First-principles data

the gas-phase oxidative addition NiCl2 + HI → NiHCl2I by ωB97X-D3(BJ) (remark: spin-contaminated; a species has a lower, rearranged form) => Hirshfeld charge on Ni in the product 0.19 e